DFT results

A15 Nb$_{3}$Si(211) surface [Pm$\bar{3}$n, no. 223] / r2SCAN / work function: 3.78 eV
MgY$_{2}$Zn$_{3}$(10$\bar{1}$2) surface [P$\bar{3}$m1, no. 164] / r2SCAN / work function: 3.60 eV